{"compound": "TiVGe(0 0 1)", "space_group": "P4/nmm, No. 129", "system": "21.0 Å thick", "method": "BLYP", "remark": "doubtful: it includes the strain energy of another functional's geometry", "surface energy [J/m2]": 1.54}
{"compound": "Sc2Si3(1 0 0)", "space_group": "Fdd2, No. 43", "system": "6.7 Å thick", "method": "GGA-PBEsol", "work function [eV]": 3.67}
{"compound": "In3NAsSb(0 1 0)", "space_group": "Cm, No. 8", "system": "6.1 Å thick", "method": "r²SCAN+SOC", "calculated band gap [eV]": 0.80}
{"compound": "Zr6In2N", "space_group": "Fm-3m", "system": "(111) surface, 20.6 Å film", "method": "GGA-PBEsol", "surface energy [J/m2]": 1.72}
{"compound": "Ba3RuN3", "space_group": "P6_3/m, No. 176", "system": "neutral N_{i}, relative to the pure elements, supercell of 28 atoms", "method": "GGA-PBEsol", "formation energy [eV]": -0.20}
{"compound": "SrMg6Zn4", "space_group": "P-6m2", "system": "neutral Mg interstitial, 33-atom cell", "method": "HSE", "density of states within about 0.4 eV of the Fermi level [states/eV per atom]": 0.314}
{"compound": "Hg2SiS4(1 0 1)", "space_group": "I-42m, No. 121", "system": "10.1 Å thick", "method": "GGA-PBEsol", "ionization potential [eV]": 6.17}
{"compound": "Ga3P2As", "space_group": "R3, No. 146", "system": "Se_{As} (site 1 of 2), 1/4 substitution", "method": "r²SCAN", "lattice constant a [Å]": 6.781, "lattice constant c [Å]": 19.20, "mean distance from the doped site to its 4 nearest neighbours [Å]": 2.537, "change in volume per atom [%]": 0.968}
{"compound": "Nb2MnSi2", "space_group": "P4/mbm, No. 127", "system": "Al_{Si}, 1/12 substitution", "method": "GGA-PBEsol", "remark": "not the ground state", "density of states within about 0.4 eV of the Fermi level [states/eV per atom]": 0.560, "spin polarisation near the Fermi level [%]": -6.81, "net spin moment of the cell [μB]": 14.42, "largest spin moment on one atom [μB]": 2.453}
{"compound": "Ta2NbMo5(1 0 0)", "space_group": "I4/mmm, No. 139", "system": "11.2 Å thick", "method": "HSE12s", "work function [eV]": 4.59}
{"compound": "AgCoF4", "space_group": "Cmmm, No. 65", "method": "PBEsol+U", "remark": "not the ground state", "magnetic moment [μB/atom]": 0.67}
{"compound": "Ti2NbMo3N6", "space_group": "R3, No. 146", "system": "B_{N} (site 1 of 2), 1/24 substitution", "method": "GGA-PBEsol", "density of states within about 0.4 eV of the Fermi level [states/eV per atom]": 0.328}
{"compound": "HgZn4SeTe4(0 1 0)", "space_group": "Cm, No. 8", "system": "6.4 Å thick", "method": "PET-MAD-S 1.6 (machine-learned potential)", "surface energy [J/m2]": 0.33}
{"compound": "Ba4Ta2O9", "space_group": "P63/m", "system": "Cd substituting for Ta, 1 in 4", "method": "GGA-PBEsol", "calculated widest gap near the Fermi level [eV]": 3.386, "calculated gap between filled and empty levels [eV]": 0.000}
{"compound": "Zr2TaSiC4", "space_group": "P3m1", "system": "Ga substituting for Si, 1 in 4", "method": "r²SCAN", "lattice constant a [Å]": 3.441, "lattice constant c [Å]": 11.28, "mean distance from the doped site to its 4 nearest neighbours [Å]": 2.176, "change in volume per atom [%]": 1.025}
{"compound": "NaTl2AlF6", "space_group": "Fm-3m", "method": "HSE", "calculated band gap [eV]": 5.68}
{"compound": "BaNi2SnSb(1 0 0)", "space_group": "P4/nmm, No. 129", "system": "9.0 Å thick", "method": "r²SCAN", "surface energy [J/m2]": 0.79}
{"compound": "NaCaClBr2", "space_group": "Cmcm, No. 63", "system": "Se_{Br}, 1/12 substitution", "method": "GGA-PBEsol", "net spin moment of the cell [μB]": 1, "largest spin moment on one atom [μB]": 0.607}
{"compound": "YMg7C8N16", "space_group": "P2/m, No. 10", "system": "dopants on mutually distant sites", "method": "DFT-LDA", "remark": "doubtful: it includes the strain energy of another functional's geometry", "interaction energy of the pair (negative for attraction) [eV]": -0.038}
{"compound": "BaCuAgO2", "space_group": "C2/c", "method": "r²SCAN", "density [g/cm³]": 6.476, "mean distance to the nearest neighbour [Å]": 2.032, "lattice constant a [Å]": 8.204, "lattice constant b [Å]": 8.177, "lattice constant c [Å]": 6.484, "β of the conventional cell [°]": 126.5}
{"compound": "Hf5AlSn2", "space_group": "C2/c", "system": "Sc substituting for Hf (15-fold site), 1 in 20", "method": "r²SCAN", "substitution energy [eV]": -0.13}
{"compound": "Ti3C2O", "space_group": "C2/m", "system": "(010) surface, 9.1 Å film", "method": "BEEF-vdW", "work function [eV]": 3.48}
{"compound": "AgAlS2", "space_group": "Fdd2", "lab value": "AgAlS2 (chalcopyrite, I-42d): density 3.94 g/cm³", "method": "HSE", "lattice constant a [Å]": 8.113, "lattice constant b [Å]": 8.113, "lattice constant c [Å]": 10.38, "density [g/cm³]": 3.867, "mean distance to the nearest neighbour [Å]": 2.338, "mean distance from Al to its 4 nearest neighbours [Å]": 2.259}
{"compound": "Y6Ge3Se2Te", "space_group": "C2/m", "system": "neutral Y vacancy (next to 3 Ge, 2 Se and 1 Te), 36-atom cell", "method": "GGA-PBEsol", "density of states within about 0.4 eV of the Fermi level [states/eV per atom]": 0.364}